{"formula": "V_O near the interfaces of a HfO2/SiO2 bilayer on Si(001)", "case": "0.7 Å into the amorphous SiO2 from interface 1, the upper (001) face of Si against SiO2, total charge 0, reaction: Si-Si + HF → Si-F + H-Si", "xc": "r2SCAN+rVV10 + transition-state theory with a kT/h prefactor", "remark": "one path at one site in one model; an end point may not be fully relaxed; not checked against measurements", "log10 of the ZPE-corrected reverse rate constant in s⁻¹ at 125 °C": -20.7, "log10 of the ZPE-corrected reverse rate constant in s⁻¹ at 400 °C": -6.7}
{"formula": "gas-phase dissociation ZrCl3(NEtMe) → ZrCl3 + NEtMe", "xc": "B2GP-PLYP-D3(BJ)//ωB97X-D3(BJ)", "remark": "not checked against measurements", "bond strength (BDE, 0 K) [eV]": 4.03}
{"formula": "wurtzite GaN with In on 8.33% of the cation sites", "case": "(0001) film at 0% biaxial strain, one quasi-random Ga44In4N48 cell, single domain", "xc": "r²SCAN", "remark": "not checked against measurements", "stiffness coefficient C11 [GPa]": 344, "stiffness coefficient C12 [GPa]": 130, "stiffness coefficient C13 [GPa]": 95, "stiffness coefficient C33 [GPa]": 377, "stiffness coefficient C44 [GPa]": 92}
{"formula": "amorphous multicomponent oxide with In, Ga and Zn cations in a mole ratio of 3:1:1", "case": "O atom (bonded to 3 In and 1 Zn at 1.95 to 2.45 Å), sample 2, generated by quenching, no defect introduced", "xc": "LAK on r2SCAN geometries", "remark": "such values missed their lab check; a learned potential made the glass", "¹⁷O quadrupolar coupling constant C_Q [MHz]": 1.62}
{"formula": "Mo atom inserted into amorphous Zr2Al2O7", "case": "for q = +5, averaged over cells with only the lowest-energy site of each counted", "xc": "r²SCAN", "remark": "this method missed its lab check; a learned potential made the glass", "separation of the molybdenum atom from its closest neighbor [Å]": 1.81}
{"formula": "Ir(C2H4)F5(a) → IrF5(a) + C2H4(a), IrAl(110), Al/Ir termination", "xc": "rev-vdW-DF2", "remark": "this method puts whole depositions too far uphill", "ΔE_rxn (species adsorbed separately) [eV]": -1.17}
{"formula": "Si0.5Ge0.5(100)-(2×1), with one H on each dimer atom", "case": "O atom (in C2H5O2; bonded to H and C) of reacted acetic acid (turned into C2H5O2 (with H from the slab, on Si)), coverage 0.82 per nm²", "xc": "r2SCAN on r2SCAN+rVV10 geometries", "remark": "one random arrangement of the alloy; other products may be lower", "atoms-in-molecules (AIM) charge on O in the ground state [e]": -1.23, "net Bader charge of the core-ionized oxygen atom, core-hole charge included [e]": -0.74, "number of electrons gained by the adsorbate on core-hole formation from Bader analysis, which overestimates the charge transfer": 0.13}
{"formula": "IrLiB", "sg": "Fddd, no. 70", "case": "relaxed using the r2SCAN functional, a the shortest axis and c the longest", "xc": "HSE", "specific Sharvin conductance, (111) plane [×10¹⁵ S/m²]": 0.120}
{"formula": "alpha-AlF3 (01-12) slab with one surplus AlF3 formula unit on the surface", "case": "reaction Al* + F* + H2(g) → AlH* + HF(g) at the added Al atom (originally bonded to 5 F), surface area of 1.92 nm² per cell", "xc": "r2SCAN+rVV10", "remark": "not checked against measurements", "reaction energy of the ligand's uptake [eV]": 1.75}
{"formula": "amorphous multicomponent oxide with In, Ga and Zn cations in a mole ratio of 1:4:1", "case": "O atom (neighbours Ga at 1.85 Å (which has 4 O), Ga at 1.91 Å (5 O), Ga at 2.05 Å (5 O); 2.34 Å from the defect) at an O vacancy (charge +2; the missing O was bonded to 1 In and 2 Ga; nearest metals Ga at 2.1 Å, Ga at 2.3 Å, Ga at 2.5 Å, In at 2.9 Å and Ga at 2.9 Å)", "xc": "LAK on r2SCAN geometries", "remark": "such values missed their lab check; a learned potential made the glass", "¹⁷O quadrupolar coupling constant C_Q [MHz]": 5.40, "quadrupolar asymmetry parameter ηQ": 0.22}
{"formula": "fully H-covered 4H-SiC(0001) with one adatom on each top Si site", "case": "reaction Si-H* + MoO2Cl2 → Si-Cl* + MoHO2Cl, A = 0.98 nm² per cell", "xc": "rev-vdW-DF2//r2SCAN+rVV10", "remark": "r2SCAN+rVV10 missed its lab check on barriers; on the hexagonally stacked one of this polytype's two terraces", "ΔE‡ (from the adsorbed state) [eV]": 1.57, "apparent activation energy relative to the separated reactants [eV]": 1.29}
{"formula": "SiI3N(CH3)2* → N(CH3)2* + SiI3* on Si-terminated tetragonal WSi2(112)", "xc": "optB88-vdW//rev-vdW-DF2", "remark": "the same calculation in rev-vdW-DF2 missed its lab check; only an estimate, as no saddle converged; further bonds break past the saddle", "activation energy from the adsorbed reactant [eV]": 0.26, "transition-state energy referenced to the vapor-phase reactant [eV]": -1.04}
{"formula": "gaseous WCl5(OH2)", "case": "name: aquapentachlorotungsten", "xc": "r2SCAN-D4//ωB97X-D3(BJ)", "remark": "not checked against measurements; a structure keeps a stray imaginary mode", "adiabatic ionization energy [eV]": 7.91}
{"formula": "bare monoclinic ZrO2(-111)", "case": "ordered monolayer of the thiol C11H24S (R-SH → RS* + H*, R = undecyl, H* on a surface anion)", "xc": "rev-vdW-DF2", "remark": "not checked against measurements; a small difference, which magnifies errors; at one density or more, protons moved, so the layer isn't quite the equation's product", "energy change per molecule added on taking the packing density from 2.25 to 4.51 per nm² (negative if energy is released) [eV]": -1.6}
{"formula": "amorphous multicomponent oxide with In, Ga and Zn cations in a mole ratio of 2:2:1", "case": "Ga atom (bonded to 4 O at 1.85 to 1.89 Å), sample 7, generated by quenching, no defect introduced", "xc": "LAK on r2SCAN geometries", "remark": "such values missed their lab check; a learned potential made the glass", "⁷¹Ga C_Q [MHz]": 25.1}
{"formula": "bare Cu(111) substrate", "case": "ordered monolayer of the thiol C12H26S (R-SH → RS* + ½ H2, R = dodecyl), 2-molecule cell, 5.21 molecules/nm²", "xc": "rev-vdW-DF2", "remark": "this kind of calculation missed its lab check; without the metal adatoms that real thiolates bind; such changes were mostly too negative", "WF shift vs. uncoated substrate [eV]": -1.44}
{"formula": "amorphous InGaZnO4 of low density (5.53 g/cm³)", "case": "Zn atom (bonded to 3 O at 1.87 to 2.04 Å), defect-free, quenched sample 8", "xc": "r²SCAN", "remark": "such values missed their lab check; a learned potential made the glass; the sign means little, as η is near 1", "C_Q (e²qQ/h) of ⁶⁷Zn [MHz]": 45.7, "quadrupolar asymmetry parameter ηQ": 0.92}
{"formula": "Tc–Te pair (neutral atoms, isolated)", "case": "lowest electronic state found, relative to the separated-atom limit", "xc": "scalar-relativistic PBE0", "remark": "not checked against measurements", "potential energy of interaction with the atoms 0.35 Å apart [eV]": 8615.7, "potential energy of interaction with the atoms 0.4 Å apart [eV]": 5927.8, "potential energy of interaction with the atoms 0.45 Å apart [eV]": 4268.9, "potential energy of interaction with the atoms 0.5 Å apart [eV]": 3176.0, "potential energy of interaction with the atoms 0.6 Å apart [eV]": 1820.7, "potential energy of interaction with the atoms 0.7 Å apart [eV]": 1048.8}
{"formula": "a-TiO2 (4.1 OH/nm²)", "case": "inhibitor layer of aniline (bound by aniline + OH* → C6H6N* + H2O), A = 1.46 nm² per cell", "xc": "rev-vdW-DF2//r2SCAN+rVV10", "remark": "r2SCAN+rVV10 missed its lab check on layers' densities and losses; one patch of a glass that a learned potential made; the full layer is unfavourable at 200 °C and 100 Pa", "stepwise reaction energy per added molecule for a coverage increase from 2 to 2.7 molecules/nm² [eV]": 0.49, "stepwise reaction energy per added molecule for a coverage increase from 2.7 to 3.4 molecules/nm² [eV]": 0.58}
{"formula": "copper dialuminide", "sg": "I4/mcm, no. 140", "case": "interstitial C (C_i) diffusion, parallel to [001], where diffusion is fastest", "xc": "r2SCAN + harmonic transition-state theory", "remark": "not checked against measurements", "log₁₀ D (D in m²/s) at 100 °C": -17.1, "log₁₀ D (D in m²/s) at 400 °C": -11.9, "log₁₀ D (D in m²/s) at 800 °C": -9.5, "activation energy for diffusion from the Arrhenius slope at 400 °C [eV]": 0.87, "common logarithm of the diffusion frequency factor D₀ in m²/s at 400 °C": -5.4}
{"formula": "rutile TiO2 with 2 Sc for Ti and 2 interstitial H in 8 formula units", "case": "lowest arrangement found, stress-free, space group P1", "xc": "DD-PBE0 on r2SCAN+rVV10 geometries", "remark": "not checked against measurements", "theoretical band gap [eV]": 4.08}
{"formula": "gaseous ReF3⁻", "case": "quartet, anion of: rhenium trifluoride", "xc": "r2SCAN-D4//ωB97X-D3(BJ)", "ΔE(quartet → sextet) excluding zero-point energy [eV]": 0.33}
{"formula": "CH2NH2(a) → CH2(a) + NH2(a), HfN(100), Hf/N termination", "xc": "r2SCAN+rVV10//rev-vdW-DF2", "remark": "not checked against measurements; the program warned about an electronic state", "ΔE_rxn (species adsorbed separately) [eV]": -0.47}
{"formula": "gallium nitride", "case": "Pt at an interstitial site, charge 0, atom: Ga with 2 N at 1.84 to 1.86 Å and 1 Pt at 2.20 Å, 2.2 Å from the defect", "xc": "r²SCAN", "QTAIM atomic charge of Ga in the ground state [e]": 1.34, "Δq_Bader(Ga) relative to the pristine bulk [e]": -0.27}
{"formula": "D022-Ga3Ti", "sg": "I4/mmm, no. 139", "xc": "LAK", "remark": "not checked against measurements", "specific Sharvin conductance, (001) plane [×10¹⁵ S/m²]": 0.494, "specific Sharvin conductance, (100) plane [×10¹⁵ S/m²]": 0.546, "specific Sharvin conductance, (110) plane [×10¹⁵ S/m²]": 0.498, "specific Sharvin conductance, (101) plane [×10¹⁵ S/m²]": 0.546, "specific Sharvin conductance, (111) plane [×10¹⁵ S/m²]": 0.503, "average Sharvin conductance per unit area over all plane orientations [×10¹⁵ S/m²]": 0.522}
{"formula": "gaseous RhCp(C2H4)⁺", "case": "doublet, cation of: (cyclopentadienyl)(ethylene)rhodium", "xc": "ωB97X-D3(BJ)", "q_Hirshfeld(Rh) [e]": 0.50, "Cp ligand charge (Hirshfeld) [e]": 0.35, "Hirshfeld partial charge on the coordinated ethylene [e]": 0.16, "net Hirshfeld spin population at the Rh site": 0.63, "total Hirshfeld spin population of the C5H5 fragment": 0.27, "Hirshfeld spin population on the ethylene ligand": 0.11}
{"formula": "oxygen vacancy in amorphous In–Ga–Zn–O (In:Ga:Zn = 10:1:1)", "xc": "r²SCAN", "remark": "a learned potential made the glass; not checked against measurements; the RPA puts such levels lower in energy; leaves out sites that trap nothing; some of its traps are shallow in r2SCAN, and may ionise in a larger cell", "σ of ε(+2/0) over sites [eV]": 0.39, "site-to-site variation (standard deviation) of the +2/0 level, after any energetically favorable hop at each charge [eV]": 0.29, "standard deviation among sites of the +2/0 charge transition level, both charge states confined to one site [eV]": 0.31}
{"formula": "dissociation of adsorbed CH2NH into adsorbed CH2 and NH on the Si-terminated CoSi2(111) surface", "xc": "r2SCAN+rVV10//rev-vdW-DF2", "remark": "the same calculation in rev-vdW-DF2 missed its lab check; the barrier may be too low, as DFT didn't follow the whole path", "activation energy from the adsorbed reactant [eV]": 1.08, "transition-state energy referenced to the vapor-phase reactant [eV]": -0.82}
{"formula": "freestanding (101)-oriented HfO2 thin film 8 cation layers thick, cut from the ferroelectric orthorhombic Pca2_1 phase", "case": "polarization along the c axis, (1×2) surface cell, 1 O²⁻ added to the positive side and 1 removed from the negative side per 73 Å²", "xc": "one-shot HSE06 on r2SCAN+rVV10 orbitals and geometries", "remark": "not checked against measurements; the k-mesh can miss a band edge", "IP of the P+ surface [eV]": 7.54, "ionisation potential at the negatively polarised face [eV]": 6.91, "EA of the positively polarized surface [eV]": 2.27, "P− surface electron affinity [eV]": 1.64, "theoretical band gap (counting any surface states) [eV]": 5.26}
{"formula": "the reaction MoO(OH)Br2* → MoOBr2* + OH* on Mo(110)", "xc": "r2SCAN+rVV10//rev-vdW-DF2", "remark": "the same calculation in rev-vdW-DF2 missed its lab check; further bonds break past the saddle", "activation energy from the adsorbed reactant [eV]": 0.98}
{"formula": "SiCl2N(CH3)2 adsorbed on Si-terminated ZrSi2(021) (axes c < a < b)", "xc": "rev-vdW-DF2", "total net Bader charge summed over the adsorbate atoms [e]": -0.29, "change in work function due to adsorption of one adsorbate per 0.92 nm² [eV]": -0.48, "maximum harmonic vibrational wavenumber of the adsorbate [cm^-1]": 3035}
{"formula": "gaseous AlH3(PH3)", "xc": "PBE0-D3(BJ)", "permanent dipole moment [D]": 4.09, "highest occupied molecular orbital (HOMO) energy [eV]": -7.83, "theoretical HOMO-LUMO separation [eV]": 7.13, "zero-point energy (ZPE) [kJ mol⁻¹]": 121.4, "absolute entropy at 298 K (standard state) [J/(mol K)]": 295, "ω of the strongest IR band (harmonic) [cm^-1]": 695}